We ran harmonic transition-state theory on rev-vdW-DF2 on breakdown of RhH(PF3)4* into RhH(PF3)3* and PF3* on an Rh(111) surface carrying a preadsorbed P layer of 5.1 atoms per nm² (1.57 nm² cell) (remark: this method missed its lab check on clean surfaces' barriers; the surface itself rearranges) and found that its log10 of the reverse rate constant in s⁻¹ at 300 °C, per site at unit coverages is -9.1.
We ran harmonic transition-state theory on rev-vdW-DF2 on the reaction SiH2CH3* → CH3* + SiH2* on Ir(111) (remark: this method missed its lab check on barriers; only an estimate, as no saddle converged; a reactant or product has no intact minimum) and found that its log10 of the reverse rate constant in s⁻¹ at 300 °C, per site at unit coverages is 7.8.
We ran harmonic transition-state theory on rev-vdW-DF2 on the reaction Al(hfac)I2* → Al(hfac)I* + I* on Al-terminated θ-CuAl2(001) (hfac: hexafluoroacetylacetonate) (remark: this method missed its lab check on barriers; an earlier saddle may be higher) and found that its log10 of the reverse rate constant in s⁻¹ at 300 °C, per site at unit coverages is 10.9 and its log10 of the reaction probability per gas-surface collision at 300 °C is 0.0.
We ran harmonic transition-state theory on optB88-vdW//rev-vdW-DF2 on the dissociation of SiI2OCH(CH2N(CH3)2)(CH3)* into dmap* and SiI2* on the Ni-terminated δ-Ni2Si(100) surface (axes b < a < c) (dmap: 1-dimethylamino-2-propoxide) (remark: the same calculation in rev-vdW-DF2 missed its lab check on barriers; a bond is so stretched that an adsorbate may be little more than its pieces; a lower path, on which other bonds change too, may exist) and found that its log10 of the reverse rate constant in s⁻¹ at 300 °C, per site at unit coverages is 3.5.